Computed values

Li3AgAuF5 (Imm2) | DFT-r2SCAN (remark: doubtful: it includes the strain energy of another functional's geometry) | energy of mixing from Li3Ag2F5 and Li3Au2F5 in the Immm structure 30.38 meV/atom